First-principles data

r²SCAN+rVV10 predicts that a short-circuited Ru(0001)/HfO₂(111)/Ru(0001) capacitor with a polar Pca2_1 film (6 cation planes thick, hcp Ru strained to fit the film, abrupt single-domain model, polarization counted from cubic fluorite, with 1/2 O removed for each outermost cation at its top interface, polarized away from the top interface) (remark: not checked against measurements) has a fraction of the bulk out-of-plane polarization retained at the center of the film of 112 %.